Simulation summary

* Rb$_2$MgSiS$_4$ (space group No. 121): HSE computed smallest direct gap 4.748 eV
* SrPdRuGe$_2$ (space group No. 119): MACE-MPA-0 (machine-learned potential) shear modulus (Hill average) 37.81 GPa, Young's modulus (Hill average) 96.66 GPa, elastic constant C11 130.6 GPa, elastic constant C12 45.18 GPa, elastic constant C13 55.08 GPa, elastic constant C33 89.55 GPa